At the r²SCAN level, TaMnCoGa (space group F-43m) (at 600 K) shows a 3rd-order/2nd-order force ratio in percent for thermal displacements with classical statistics of 14, a percentage of the inverse lifetime of heat-carrying phonons due to four-phonon collisions of 8 and a percentage of lattice thermal conductivity from wave-like tunnelling of 1.

At the r2SCAN+rVV10 level, ErSeI (space group Pmmn) (at 600 K) shows a 3rd-order/2nd-order force ratio in percent for thermal displacements with classical statistics of 27, a percentage of the inverse lifetime of heat-carrying phonons due to four-phonon collisions of 26 and a percentage of lattice thermal conductivity from wave-like tunnelling of 6.

According to r²SCAN, NaGdMgWO6 (space group P21) (at 600 K) has a 3rd-order/2nd-order force ratio in percent for thermal displacements with classical statistics of 21, a percentage of the inverse lifetime of heat-carrying phonons due to four-phonon collisions of 8 and a percentage of lattice thermal conductivity from wave-like tunnelling of 29.

According to r2SCAN+rVV10, MgZnTe$_2$ (space group Pmn2$_1$) (at 300 K) has a 3rd-order/2nd-order force ratio in percent for thermal displacements with classical statistics of 22, a percentage of the inverse lifetime of heat-carrying phonons due to four-phonon collisions of 18 and a percentage of lattice thermal conductivity from wave-like tunnelling of 1.

At the r²SCAN level, lanthanum orthoantimonate (space group C2/c) (at 600 K) shows a 3rd-order/2nd-order force ratio in percent for thermal displacements with classical statistics of 20, a percentage of the inverse lifetime of heat-carrying phonons due to four-phonon collisions of 7 and a percentage of lattice thermal conductivity from wave-like tunnelling of 13.

According to r²SCAN, Ca$_3$InP$_3$ (space group Pnma) (at 600 K) has a 3rd-order/2nd-order force ratio in percent for thermal displacements with classical statistics of 27, a percentage of the inverse lifetime of heat-carrying phonons due to four-phonon collisions of 12 and a percentage of lattice thermal conductivity from wave-like tunnelling of 26.

At the r²SCAN level, CuPtF$_6$ (space group Cc) (at 300 K) shows a 3rd-order/2nd-order force ratio in percent for thermal displacements with classical statistics of 17, a percentage of the inverse lifetime of heat-carrying phonons due to four-phonon collisions of 9 and a percentage of lattice thermal conductivity from wave-like tunnelling of 13.

At the r2SCAN+rVV10 level, Ba$_2$ZnSe$_3$ (space group Pnma) (at 300 K) shows a 3rd-order/2nd-order force ratio in percent for thermal displacements with classical statistics of 21, a percentage of the inverse lifetime of heat-carrying phonons due to four-phonon collisions of 6 and a percentage of lattice thermal conductivity from wave-like tunnelling of 10.

According to r2SCAN+rVV10, Mg$_3$In$_2$S$_6$ (space group R3) (at 300 K) has a 3rd-order/2nd-order force ratio in percent for thermal displacements with classical statistics of 21, a percentage of the inverse lifetime of heat-carrying phonons due to four-phonon collisions of 8 and a percentage of lattice thermal conductivity from wave-like tunnelling of 3.

At the r²SCAN level, Ca6TiO8 (space group Fm-3m) (at 300 K) shows a 3rd-order/2nd-order force ratio in percent for thermal displacements with classical statistics of 14, a percentage of the inverse lifetime of heat-carrying phonons due to four-phonon collisions of 4 and a percentage of lattice thermal conductivity from wave-like tunnelling of 7.

According to r2SCAN+U, Ba$_2$FeSbO$_6$ (space group Fm-3m) (at 300 K) has a 3rd-order/2nd-order force ratio in percent for thermal displacements with classical statistics of 17, a percentage of the inverse lifetime of heat-carrying phonons due to four-phonon collisions of 7 and a percentage of lattice thermal conductivity from wave-like tunnelling of 5.

According to r²SCAN, lanthanum oxysulphide (space group P6$_3$/mmc) (at 600 K) has a 3rd-order/2nd-order force ratio in percent for thermal displacements with classical statistics of 21, a percentage of the inverse lifetime of heat-carrying phonons due to four-phonon collisions of 7 and a percentage of lattice thermal conductivity from wave-like tunnelling of 5.

At the r2SCAN+U level, BaV(SO4)2 (space group R-3) (at 300 K) shows a 3rd-order/2nd-order force ratio in percent for thermal displacements with classical statistics of 13, a percentage of the inverse lifetime of heat-carrying phonons due to four-phonon collisions of 11 and a percentage of lattice thermal conductivity from wave-like tunnelling of 8.

At the r2SCAN+U level, Cd$_2$FeGeO$_4$ (space group P1) (at 300 K) shows a 3rd-order/2nd-order force ratio in percent for thermal displacements with classical statistics of 19, a percentage of the inverse lifetime of heat-carrying phonons due to four-phonon collisions of 19 and a percentage of lattice thermal conductivity from wave-like tunnelling of 30.

According to r2SCAN+U, Sc$_2$VMoO$_6$ (space group R3) (at 300 K) has a 3rd-order/2nd-order force ratio in percent for thermal displacements with classical statistics of 14, a percentage of the inverse lifetime of heat-carrying phonons due to four-phonon collisions of 3 and a percentage of lattice thermal conductivity from wave-like tunnelling of 2.

According to r2SCAN+U, Ni$_2$ScTaO$_6$ (space group R3) (at 300 K) has a 3rd-order/2nd-order force ratio in percent for thermal displacements with classical statistics of 16, a percentage of the inverse lifetime of heat-carrying phonons due to four-phonon collisions of 3 and a percentage of lattice thermal conductivity from wave-like tunnelling of 3.